First-principles data

DD-PBE0 on HSE06 geometries run on monoclinic ZrO2 in P2_1/c, monoclinic, substitutional nitrogen on the oxygen site complexed with substitutional niobium on the zirconium site (N_O–Nb_Zr), charge +1, spin 1/2, on the O site with 3 Zr at a mean 2.09 Å, about C1 symmetry, nucleus: Zr with 6 O at 2.03 to 2.27 Å and 1 N at 2.25 Å, 2.25 Å from the atom with the most spin (remark: hardly checked against measurements for such a metal; this charge is never the stable one; the isotropic part lacks core polarization) finished: ⁹¹Zr anisotropic hyperfine coupling constant b (A∥ = a + 2b) = 0.47 MHz